Task: estimate the r2SCAN+rVV10 result for the (0001) face of Th5Ge3 (P63/mcm).
Answer: work function 3.0 eV

Q: What does DFT (r2SCAN) give for the (3-2-12) surface of Zr6AlN (R-3)?
A: The work function is 3.5 eV.

Task: estimate the DFT (r2SCAN) result for the (010) face of Ba4Cu (Cmce).
Answer: work function 2.3 eV

Q: What does DFT (r2SCAN) give for the (130) face of Sr2Pd4Zn5 (Fmmm)?
A: The work function is 3.3 eV.

Q: What does DFT (r2SCAN) give for the (31-1) face of Pd4Cu3 (C2/m)?
A: The work function is 5.0 eV.

Q: What does DFT (r2SCAN) give for the (103) surface of SrCa3Pt (Pbcm)?
A: The work function is 2.8 eV.

Q: What does DFT (r2SCAN) give for the (70-71) face of W6Mo (R-3)?
A: The work function is 4.3 eV.

Task: estimate the DFT (r2SCAN) result for the (10-10) surface of GaZr3N2 (P63/mmc).
Answer: work function 3.2 eV

Task: estimate the DFT-PBEsol result for the (10-10) face of ZrN (P63/mmc).
Answer: work function 3.1 eV
In the lab, ZrN (Fm-3m) shows a work function of 3.9 eV.

Q: What does DFT-PBEsol give for the (10-10) face of SrIn3 (P63/mmc)?
A: The work function is 3.0 eV.

Q: What does DFT (r2SCAN) give for the (411) surface of Zr5Ga3 (I4/mcm)?
A: The work function is 3.8 eV.

Q: What does DFT (r2SCAN) give for the (01-18) face of Fe4CoAl2 (R-3m)?
A: The work function is 4.1 eV.

Q: What does DFT (r2SCAN) give for the (103) face of Hf4ZrC4 (P-1)?
A: The work function is 3.5 eV.

Task: estimate the DFT (r2SCAN) result for the (211) face of PdPt8 (I4/mmm).
Answer: work function 5.3 eV

Task: estimate the DFT (r2SCAN) result for the (110) face of BaPbP (P4/nmm).
Answer: work function 3.4 eV

Q: What does DFT (r2SCAN) give for the (001) surface of Sr3Al2Si2 (Immm)?
A: The work function is 1.8 eV.

Task: estimate the DFT (LDA) result for the (310) face of Ni3CdN (Pm-3m) (without spin polarization).
Answer: work function 5.0 eV

Q: What does r2SCAN+rVV10 give for the (0001) face of PrSiI (P-3m1)?
A: The work function is 4.5 eV.

Task: estimate the DFT (r2SCAN) result for the (210) face of TiIrGe (Pnma).
Answer: work function 4.6 eV

Q: What does DFT (r2SCAN) give for the (10-12) surface of MoNiP2 (P63/mmc) (no spin)?
A: The work function is 4.8 eV.

Q: What does DFT (r2SCAN) give for the (101) face of YMoC2 (Pnma)?
A: The work function is 2.6 eV.

Q: What does DFT (r2SCAN) give for the (100) face of cubic Laves phase SrPt2?
A: The work function is 3.0 eV.

Q: What does DFT (r2SCAN) give for the (111) face of Ta3Pd (Pm-3n)?
A: The work function is 3.9 eV.

Task: estimate the r2SCAN+rVV10 result for the (100) face of CsKSnBi (Pbcm).
Answer: work function 1.6 eV

Task: estimate the DFT (r2SCAN) result for the (011) face of Hf3Ni5 (Cmcm) (without spin polarization).
Answer: work function 4.1 eV

Q: What does DFT (r2SCAN) give for the (100) face of AuBe (P213)?
A: The work function is 4.8 eV.

Q: What does DFT (r2SCAN) give for the (331) surface of V2TcRu (Fm-3m)?
A: The work function is 4.3 eV.

Task: estimate the DFT (r2SCAN) result for the (001) surface of VBe4 (I4/mmm).
Answer: work function 4.9 eV

Q: What does DFT (r2SCAN) give for the (102) surface of FeRh6Al3 (P21/m)?
A: The work function is 4.4 eV.

Task: estimate the DFT (r2SCAN) result for the (221) face of Ta3Ge2 (P4/mbm).
Answer: work function 4.3 eV

Q: What does DFT (r2SCAN) give for the (0001) face of HfZr3N2 (P-3m1)?
A: The work function is 4.4 eV.

Task: estimate the DFT-PBEsol result for the (001) face of Ta3Pd2 (I4/mmm).
Answer: work function 4.6 eV